DFT results

According to RPBE//rev-vdW-DF2, the decomposition of CH2NH* to CH2N* and H* on the Sc/Si-terminated (010) surface of ScSi indexed with c < a < b (remark: not checked against measurements) has a ΔE_rxn (species adsorbed separately) of -0.16 eV.
According to optB88-vdW//rev-vdW-DF2, the reaction cyclo[C(CH3)(SiH)CHCHCHCH]* → (MeCp)* + SiH* on Si-terminated ZrSi2(021) (axes c < a < b) (remark: not checked against measurements) has a ΔE_rxn (species adsorbed separately) of -0.67 eV.